Calculated properties

r2SCAN run on ordered Hf0.5Zr0.5Al3 [I4mm, No. 107] finished: elastic constant (C11) = 223 GPa, elastic constant (C12) = 70.7 GPa, elastic constant (C13) = 50.8 GPa, elastic constant (C33) = 219 GPa, elastic constant (C44) = 91.9 GPa, elastic constant (C66) = 111 GPa
r2SCAN run on NiTiSc [Pnma, No. 62] finished: elastic constant (C44) = 60.6 GPa, elastic constant (C55) = 28.2 GPa, elastic constant (C66) = 56.3 GPa
r2SCAN run on barium tetrafluoroborate [C2/m, No. 12] finished: elastic constant (C46) = 5.1 GPa
r2SCAN run on Zn6Sr5 [Cmmm, No. 65] finished: elastic constant (C44) = 14.7 GPa, elastic constant (C55) = 15.7 GPa, elastic constant (C66) = 10.8 GPa